PBEsol+D3 run on SnSiC2 (R3m, no. 160) finished: bulk modulus B0 = 167 GPa